First-principles data

Calculations on tetragonal Ba$_3$V$_2$O$_7$ (barium vanadium oxide) [#139] with HSE yield an atomic volume of 14 Å³ per atom.